Simulation summary

We ran r²SCAN ΔSCF on r²SCAN+rVV10 geometries on a surface Ru atom (bonded to 9 Ru, and to 2 C and Mo of the adsorbate; 0.2 Å above the adsorbate-free surface's top heavy atom; one of 2 alike) beside intact adsorbed Mo(C6H6)2 on bare (0001)-oriented ruthenium surface (areal coverage of 0.99 per square nanometer) (remark: its lab check passed, but had no case like this; partly dissociated, with a bond stretched by over 18%; at best metastable, as a reacted form is lower) and found that its Fermi-referenced Ru 3d5/2 XPS binding energy calibrated to a single measured peak is 279.84 eV, its EB(Ru 3d5/2) − EB(substrate Ru 3d5/2) is -0.15 eV, its Ru 3d5/2 BE shift from the substrate line (initial-state part only) is -0.16 eV and its final-state contribution to the Ru 3d5/2 core-level shift relative to the substrate peak is 0.01 eV.